| Compound | Space group | System | Theory | γ_surf [J m-2] |
|---|---|---|---|---|
| (1 1 2)-oriented LaNi2Si2 surface | #139 | spin-restricted | r2SCAN | 1.4 |
| (1 0 1)-oriented Er5Pt3 surface | #140 | - | r2SCAN | 1.1 |
| (0 1 0)-oriented RbBaInTe3 surface | #63 | - | r²SCAN+rVV10 | 0.2 |
| MoN2 | I-42d | (101) surface | r²SCAN+rVV10 | 0.8 |
| (10-11)-oriented Sr2Ir3Ga surface | #166 | - | r2SCAN | 1.0 |
| AcAlN2 | P4/nmm | (110) surface | r²SCAN+rVV10 | 1.4 |
| (20-21)-oriented YCuTe2 surface | #186 | - | r²SCAN+rVV10 | 0.6 |
| (0 0 1)-oriented MgMoO3 surface | #12 | - | r2SCAN | 0.9 |